Calculations on cubic rubidium hexafluorohafnate(IV) (space group Fm-3m, cubic) with r2SCAN meta-GGA yield an energy of formation of -3.7 eV per atom.
With GGA-PBEsol, we obtain for Mg2InPN4 (space group Pmn21) (remark: doubtful) a hole mass (harmonic mean over directions) of 1.595 m_e.
Calculations on tetragonal CoNi2MgC (space group P4/mmm, tetragonal) with OFR2 yield a density of states within about 0.4 eV of the Fermi level of 0.643 states/eV per atom.
With GGA-PBEsol, we obtain for Ba2SrCaSe4 (space group P2/m) a transverse speed of sound in a polycrystal of 2.327 km/s and an elastic Debye temperature of 244.5 K.